Computed values

Task: estimate the HSE06 hybrid DFT result for the (O(C)–v(Si)) defect complex in 4H-SiC in P6_3mc, #186 (4H host, C-sublattice h site and Si-sublattice k site, +1 charge state, spin-3/2, near-Cs symmetry) (remark: a state with opposed spins is lower; not HSE06's ground state).
Answer: total carbon spin population 2.80 electrons, total oxygen spin population 0.02 electrons and total silicon spin population 0.18 electrons